Formula	System	Functional	Remark	Result
amorphous 3:1:2 indium-gallium-zinc oxide	Ga atom (bonded to 5 O; 3.15 Å from the defect) at an O vacancy (charge +2; the missing O was bonded to 2 In and 1 Ga; nearest metals Ga at 2.4 Å, In at 2.6 Å, Ga at 3.2 Å, In at 3.3 Å and Zn at 3.4 Å)	HSE06 on r²SCAN geometries	such values missed their lab check; a learned potential made the glass	quadrupole coupling C_Q of ⁷¹Ga 21.4 MHz
amorphous InGaZnO4 with a low mass density of 5.24 g cm⁻³	Ga atom (neighbours O at 1.80, 1.85, 1.86 and 1.87 Å; nearest metal Zn at 2.98 Å; 2.5 Å from the defect) at interstitial H (charge +1; as a hydroxyl; nearest metals Ga at 2.4 Å, Ga at 2.5 Å, Zn at 2.9 Å, Zn at 3.1 Å and Ga at 3.2 Å)	HSE06 on r²SCAN geometries	such values missed their lab check; a learned potential made the glass; the sign means little, as η is near 1	quadrupole coupling C_Q of ⁷¹Ga -12.4 MHz; field-gradient asymmetry η 0.96
a-Ga-Zn-O (cation ratio Ga:Zn = 1:1)	Ga atom (bonded to 4 O; 3.79 Å from the defect) at an O vacancy (charge 0; the missing O was bonded to 2 Ga and 1 Zn; nearest metals Zn at 1.6 Å, Ga at 1.6 Å, Ga at 2.7 Å, Zn at 3.7 Å and Ga at 3.7 Å)	r²SCAN	such values missed their lab check; a learned potential made the glass	quadrupole coupling C_Q of ⁷¹Ga 12.5 MHz; field-gradient asymmetry η 0.54
amorphous 1:2:1 indium-gallium-zinc oxide	Ga atom (bonded to 4 O; 3.65 Å from the defect) at an O vacancy (charge +2; the missing O was bonded to 1 In, 2 Ga and 1 Zn; nearest metals Ga at 2.4 Å, Zn at 2.5 Å, In at 2.5 Å, Ga at 2.8 Å and Ga at 3.6 Å)	LAK on r²SCAN geometries	such values missed their lab check; a learned potential made the glass	quadrupole coupling C_Q of ⁷¹Ga 20.1 MHz
amorphous In-Ga-Zn oxide (In:Ga:Zn = 2:2:1)	Ga atom (bonded to 4 O; 3.11 Å from the defect) at interstitial H (charge +1; as a hydroxyl; nearest metals In at 2.6 Å, In at 2.8 Å, In at 2.9 Å, In at 3.0 Å and Ga at 3.1 Å)	r²SCAN	such values missed their lab check; a learned potential made the glass; the sign means little, as η is near 1	quadrupole coupling C_Q of ⁷¹Ga -10.4 MHz; field-gradient asymmetry η 0.99
amorphous 1:3:2 indium-gallium-zinc oxide	Ga atom (bonded to 5 O; to 6 O without the defect; 3.88 Å from the defect) at interstitial H (charge -1; as a hydroxyl; nearest metals Ga at 2.4 Å, Zn at 2.7 Å, Ga at 2.9 Å, In at 3.1 Å and In at 3.2 Å)	LAK on r²SCAN geometries	such values missed their lab check; a learned potential made the glass; metals trap two of the electrons, and in HSE06 such forms are almost never as stable as charge +1; includes a lasting rearrangement of the glass	quadrupole coupling C_Q of ⁷¹Ga 16.2 MHz
Ga2O3 in the amorphous state	Ga atom (bonded to 4 O at 1.85 to 1.87 Å), defect-free, melt-quenched sample 2	LAK on r²SCAN geometries	such values missed their lab check; a learned potential made the glass	quadrupole coupling C_Q of ⁷¹Ga 10.0 MHz
amorphous 2:1:2 indium-gallium-zinc oxide	Ga atom (bonded to 4 O; to 5 O without the defect; 2.42 Å from the defect) at interstitial H (charge +1; as a hydroxyl; nearest metals Ga at 2.4 Å, In at 2.4 Å, In at 2.7 Å, Zn at 2.8 Å and Zn at 3.0 Å)	HSE06 on r²SCAN geometries	such values missed their lab check; a learned potential made the glass	quadrupole coupling C_Q of ⁷¹Ga 19.3 MHz
amorphous In-Ga-Zn oxide (In:Ga:Zn = 2:1:1)	Ga atom (neighbours O at 1.81, 1.82 and 1.91 Å; H at 1.57 Å; nearest metal Ga at 2.85 Å; 1.57 Å from the defect) at an O vacancy holding two H (charge 0; as two H on metals; the missing O was bonded to 1 In, 1 Ga and 2 Zn; nearest metals In at 1.9 Å, Ga at 2.0 Å, Zn at 2.1 Å, Zn at 2.2 Å and Zn at 3.6 Å)	r²SCAN	such values missed their lab check; a learned potential made the glass; the sign means little, as η is near 1	quadrupole coupling C_Q of ⁷¹Ga 21.1 MHz; field-gradient asymmetry η 0.92
amorphous In-Ga oxide (In:Ga = 2:1)	Ga atom (bonded to 4 O; to 5 O without the defect; 3.54 Å from the defect) at an O vacancy (charge +2; the missing O was bonded to 2 In and 1 Ga; nearest metals Ga at 1.8 Å, In at 2.5 Å, In at 2.6 Å, In at 2.9 Å and In at 3.4 Å)	LAK on r²SCAN geometries	such values missed their lab check; a learned potential made the glass; includes a lasting rearrangement of the glass	quadrupole coupling C_Q of ⁷¹Ga 18.5 MHz
a-In-Ga-O (cation ratio In:Ga = 1:5)	Ga atom (bonded to 5 O; 3.99 Å from the defect) at an O vacancy (charge 0; the missing O was bonded to 3 Ga; nearest metals Ga at 1.4 Å, Ga at 1.5 Å, Ga at 2.3 Å, Ga at 2.7 Å and Ga at 3.4 Å)	HSE06 on r²SCAN geometries	such values missed their lab check; a learned potential made the glass; includes a lasting rearrangement of the glass	quadrupole coupling C_Q of ⁷¹Ga -20.7 MHz
a-In-Ga-O (cation ratio In:Ga = 1:2)	Ga atom (bonded to 5 O; to 6 O without the defect; 2.47 Å from the defect) at an O vacancy (charge 0; the missing O was bonded to 2 In and 2 Ga; nearest metals Ga at 1.5 Å, In at 1.9 Å, In at 2.3 Å, Ga at 2.5 Å and Ga at 3.4 Å)	LAK on r²SCAN geometries	such values missed their lab check; a learned potential made the glass; the sign means little, as η is near 1	quadrupole coupling C_Q of ⁷¹Ga -19.8 MHz